{"compound": "ZrPt₂In", "space_group": "P4₂/mmc", "method": "hybrid DFT (HSE06)", "cell volume per atom [Å³ per atom]": 18.4}
{"compound": "WCu₃", "space_group": "Pmmn", "system": "lattice fixed to that of WNi₃", "method": "DFT (r2SCAN)", "N(E) within ~0.4 eV of EF [states/eV per atom]": 0.704}
{"compound": "Ru₂IrCo₃Ni₂", "space_group": "Pmmm", "system": "biaxially strained by -1.5% in the (001) plane", "method": "DFT (LDA)", "net magnetic moment μ [μ_B/atom]": 0.56}
{"compound": "Ca3TaTi2O9", "space_group": "P-3m1", "method": "DFT (PBEsol)", "theoretical band gap Eg [eV]": 0.00}
{"compound": "MoReSe₄", "space_group": "P2₁/m", "method": "rev-vdW-DF2", "cell volume per atom [Å³ per atom]": 20.8}
{"compound": "ordered Mg₀.₂₅Hg₀.₅Zn₀.₂₅Te", "space_group": "P-4m2", "method": "DFT (PBEsol)", "minimum optical phonon frequency ω_min at the Γ point (imaginary modes negative) [cm^-1]": 23.18}
{"compound": "U2Nb", "space_group": "I4/mmm", "method": "optPBE-vdW", "cell volume per atom [Å³ per atom]": 20.3}
{"compound": "Ba₂UMgS₆", "space_group": "Fm-3m", "method": "hybrid DFT (HSE06)", "theoretical smallest valence-to-conduction band gap at the same k-point [eV]": 1.812, "harmonic average of the effective mass of holes over crystal directions [m_e]": 0.617}
{"compound": "RuNiCu", "space_group": "Imm2", "system": "+2.4% uniaxial deformation along [010]", "method": "optB88-vdW", "cell volume per atom [Å³ per atom]": 12.5}
{"compound": "MnCo₂Ni₉", "space_group": "I4/mmm", "system": "I4/mmm-type order, 67% pairs of dissimilar atoms", "method": "DFT (PBEsol)", "B0 [GPa]": 224}
{"compound": "BaAu₂Al₂", "space_group": "P4/nmm", "system": "pressurized to 1 GPa", "method": "DFT (r2SCAN)", "N(E) within ~0.2 eV of EF [states/eV per atom]": 0.569}
{"compound": "gamma-MnS", "space_group": "P63mc", "system": "at 0.5 GPa", "experimental value": "MnS (wurtzite, P63mc) at ambient pressure: ordered moment 5 μB (for Mn)", "method": "mBEEF", "remark": "not the ground state", "largest atomic spin magnetic moment [μB]": 4.518}
{"compound": "Hf₄RuRh", "space_group": "P4/mmm", "method": "PET-OMat-S (machine-learned potential)", "enthalpy of formation [eV per atom]": -0.55}
{"compound": "tetragonal calcium titanium oxide perovskite", "system": "+1.5% uniaxial deformation along [110]", "experimental value": "unstrained CaTiO3 (Pnma): band gap 3.4 eV (ceramic, approximate)", "method": "DFT (r2SCAN)", "theoretical band gap Eg [eV]": 2.68}
{"compound": "ScBiO₄", "space_group": "Cmmm", "system": "pressurized to 2 GPa", "method": "DSH", "theoretical band gap Eg [eV]": 2.92}
{"compound": "fluorite-type MgF2", "space_group": "Fm-3m", "experimental value": "MgF2 (P42/mnm): optical gap 11.8 eV (single crystal)", "method": "DD-r2SCANH", "theoretical smallest valence-to-conduction band gap at the same k-point [eV]": 13.16}
{"compound": "ordered AlP₀.₂As₀.₆Sb₀.₂", "space_group": "Imm2", "method": "hybrid DFT (HSE06)", "theoretical smallest valence-to-conduction band gap at the same k-point [eV]": 1.784}
{"compound": "Ir₄Fe", "space_group": "R-3m", "method": "DFT (PBEsol)", "remark": "doubtful: two programs disagree under PBEsol", "cell volume per atom [Å³ per atom]": 13.6}
{"compound": "tetragonal indium(II) telluride", "space_group": "I4/mcm", "system": "+1.6% uniaxial deformation along [001]", "method": "DFT (r2SCAN)", "strong optical absorption onset E_onset at 10 μm⁻¹ [eV]": 1.863, "reflectivity at 589 nm [%]": 41.69, "n(589 nm)": 4.532, "optical extinction coefficient at a wavelength of 589 nm": 0.696, "n(193 nm)": 1.030, "optical extinction coefficient at a wavelength of 193 nm": 2.142}
{"compound": "orthorhombic chromium monoboride", "system": "under +1.5% shear between [001] and [100]", "method": "MGGAC", "N(E) within ~0.2 eV of EF [states/eV per atom]": 0.607, "mean Fermi speed [10⁵ m/s]": 3.564}
{"compound": "MgLi₂SiS₂Se₂", "space_group": "C2", "method": "DFT (LDA)", "harmonic average of the effective mass of holes over crystal directions [m_e]": 1.327}
{"compound": "Ag₂ZnCl₄", "space_group": "Fmm2", "method": "SevenNet-0 (machine-learned potential)", "remark": "doubtful: it relaxed to a cell whose proportions differ from the given one's by over 8%", "cell volume per atom [Å³ per atom]": 29.3}
{"compound": "Sc7P3", "space_group": "P63mc", "method": "DFT (r2SCAN)", "N(E) within ~0.4 eV of EF [states/eV per atom]": 0.854}
{"compound": "Ti₃Pt₃GeSi₂", "space_group": "Imm2", "method": "TPSS", "cell volume per atom [Å³ per atom]": 17.1}
{"compound": "Ba₄Co₂AuZn", "space_group": "P-6m2", "method": "SevenNet-0 (machine-learned potential)", "second-order elastic constant C44 [GPa]": 1.72, "VRH Poisson's ratio": 0.373, "longitudinal sound speed in the polycrystalline material [km s⁻¹]": 1.700, "isotropic aggregate VS [km s⁻¹]": 0.766, "Debye temperature (elastic) [K]": 75.61}
{"compound": "Sc₂GeTe", "space_group": "P6₃/mmc", "method": "DFT (r2SCAN)", "a [Å]": 4.024, "c-axis lattice parameter [Å]": 13.40, "density [g/cm^3]": 5.129, "mean nearest-neighbour (NN) spacing [Å]": 2.803}
{"compound": "C₄H₁₁NO₂Te", "space_group": "Pmn2₁", "system": "pressurized to 6 GPa", "method": "HSE06+BSE", "n(589 nm) with excitonic effects": 2.021}
{"compound": "La₂CoIn₈", "space_group": "P4/mmm", "method": "r2SCAN+rVV10", "N(E) within ~0.4 eV of EF [states/eV per atom]": 0.448}
{"compound": "ordered Mg₀.₂Cd₀.₈S₀.₆Te₀.₄", "space_group": "R3m", "system": "-1.5% uniaxial deformation along [0001]", "method": "hybrid DFT (HSE06)", "cell volume per atom [Å³ per atom]": 28.7}
{"compound": "TiNi₆Ga", "space_group": "P4/mmm", "method": "DFT (LDA)", "N(E) within ~0.2 eV of EF [states/eV per atom]": 0.793}
{"compound": "ThZrTiO₆", "space_group": "Cm", "system": "+1.6% uniaxial deformation along [100]", "method": "DD-RSH-CAM+SOC", "theoretical band gap Eg [eV]": 6.36}
{"compound": "CaPbSn₂O₆", "space_group": "Pmm2", "system": "pressurized to 12 GPa", "method": "DFT (LDA)", "theoretical smallest valence-to-conduction band gap at the same k-point [eV]": 2.862}